Calculated properties

Within DFT-r2SCAN, OsSeS (100) [Pca2₁, #29] is found to have a surface energy of 1.33 J/m2.
Within r2SCAN+rVV10, the (001) surface of tetragonal ZrOS [P4/nmm] is found to have a surface energy of 0.70 J/m2.
The (0001) surface of LaAcO3 [P3m1] was studied in r2SCAN+rVV10, where its surface energy equals 1.10 J/m2.
A (110) slab of yttrium ruthenium boride YRu₂B₂ [Fddd, #70] was studied in DFT-r2SCAN, where its surface energy equals 2.11 J/m2.